Computed values

| Formula | System | Functional | Remark | Result |
|---|---|---|---|---|
| H2O adsorbed on α-cristobalite SiO2(101) with 4.9 Si-CH3 per nm² | coverage 0.61 per nm², intact | r2SCAN+rVV10 | - | shortest hydrogen bond (O-H···O, from the adsorbate's H to the acceptor) 2.15 Å; largest change in O-H bond length on adsorption 0.006 Å |
| EtOH adsorbed on GaN(0001), with OH on three in four of the top Ga atoms and H2O on the rest | coverage 0.95 × 10¹⁴ cm⁻², molecular state | r2SCAN+rVV10 | the slab has an unscreened polarization field; the surface is metastable, as it has a lower form | shortest hydrogen bond (O-H···O, from the surface's H to the acceptor) 1.41 Å; largest change in O-H bond length on adsorption 0.038 Å; largest change in C-O bond length on adsorption 0.013 Å |
| H₂O on a-Si₃N₄ with 4.3 NH₂ and 4.3 NH per nm² | coverage 0.86 × 10¹⁴ cm⁻², molecular state | r2SCAN+rVV10 | one small patch, and a learned potential made the glass; the surface is metastable, as it has a lower form | shortest hydrogen bond (O-H···N, from the adsorbate's H to the acceptor) 1.97 Å; largest change in O-H bond length on adsorption 0.019 Å |
| H₂O on the TiN(111) surface passivated by 1 ML of oxygen in the next nitrogen lattice sites, a third of it O-H groups and the rest bare O | coverage 1.08 × 10¹⁴ cm⁻², molecular state | r2SCAN+rVV10 | an idealized termination | shortest hydrogen bond (O-H···O, from the surface's H to the acceptor) 1.70 Å; largest change in O-H bond length on adsorption 0.012 Å |
| XeF₂/Si(100)-(2×1) with OH and H on opposite ends of each dimer and every OH on the same side of the row | coverage 0.85 × 10¹⁴ cm⁻², molecular state | r2SCAN+rVV10 | at best metastable, as a reacted form is lower in r2SCAN+rVV10 | shortest hydrogen bond (O-H···F, from the surface's H to the acceptor) 1.77 Å; largest change in Xe-F bond length on adsorption 0.033 Å |
| HBr adsorbate on an a-Si₂N₂O slab (areal densities in nm⁻²: NH₂ = 1.7, OH = 3.4, NH = 3.4) | coverage 0.85 × 10¹⁴ cm⁻², molecular state | r2SCAN+rVV10 | one small patch, and a learned potential made the glass; the surface is metastable, as it has a lower form; at best metastable, as a reacted form is lower in r2SCAN+rVV10 | shortest hydrogen bond (Br-H···O, from the adsorbate's H to the acceptor) 1.59 Å; largest change in Br-H bond length on adsorption 0.077 Å |
| SiMe3(OMe) adsorbed on 4H-SiC(0001), with one OH on each top Si atom | coverage 1.02 × 10¹⁴ cm⁻², molecular state | r2SCAN+rVV10 | an idealized termination | shortest hydrogen bond (O-H···O, from the surface's H to the acceptor) 1.85 Å; largest change in Si-O bond length on adsorption 0.014 Å; largest change in C-O bond length on adsorption 0.013 Å |
| HI adsorbed on hydroxylated anatase TiO₂(001) with 4.7 × 10¹⁴ terminal OH per cm² | coverage 0.78 × 10¹⁴ cm⁻², molecular state | r2SCAN+rVV10 | the real surface's reconstruction is left out; at best metastable, as a reacted form is lower in r2SCAN+rVV10 | shortest hydrogen bond (I-H···O, from the adsorbate's H to the acceptor) 1.88 Å; largest change in I-H bond length on adsorption 0.032 Å |